Calculations on ThTaN3(130) [Cmcm] with r2SCAN meta-GGA yield a surface energy of 1.03 J/m².